Computed values

Mg2TiSnO6 (space group R3)
functional: DFT (PBEsol)
effective mass of electrons: 0.79 m₀

zinc-blende ZnSe (space group F-43m)
functional: PW91
calculated energy gap: 1.10 eV
experiment: band gap 2.7 eV (bulk)